DFT results

Crystal; Space group; Case; Method; Remark; Result
Hg2Pb3SSe4; R3m; -; PET-MAD-S 1.6 (machine-learned potential); -; average volume per atom 34.2 Å^3/atom
FeIrNiGa; F-43m; -; PBEsol+SOC; -; "electronic density of states near the Fermi level (within about 0.2 eV) 1.065 states/eV per atom; maximum local spin moment 2.875 μ_B; magnitude of the largest atomic orbital magnetic moment 0.079 μ_B"
YPdGeSi; Cmcm; biaxial ε∥ = +1%, (010) plane; PBEsol; -; calculated bandgap energy 0.00 eV
Sr4Zr3SnO12; P4/mmm; under an applied pressure of 2 GPa; LDA; -; calculated bandgap energy 2.92 eV
NbNi4; R-3m; -; WC; -; "electronic density of states near the Fermi level (within about 0.2 eV) 1.556 states/eV per atom; spin polarization P close to the Fermi level -54.51 %; maximum local spin moment 0.616 μ_B"
Ag2Co2TiSe6; P-31m; -; rMS-RPBEl; doubtful: it includes the strain energy of another functional's geometry; ΔEf -0.33 eV per atom
Yb2NiPdSb2; P-4m2; lattice parameters set to Yb2PdPtSb2 values; SevenNet-l3i5 (machine-learned potential); -; "polycrystalline shear modulus in the Voigt-Reuss-Hill approximation 19.20 GPa; aggregate Young's modulus Y (VRH) 51.31 GPa; stiffness matrix element C11 80.77 GPa; stiffness matrix element C12 43.09 GPa; stiffness matrix element C13 34.08 GPa; stiffness matrix element C33 87.21 GPa"
NbRu8; I4/mmm; -; WC; -; electronic density of states near the Fermi level (within about 0.2 eV) 1.099 states/eV per atom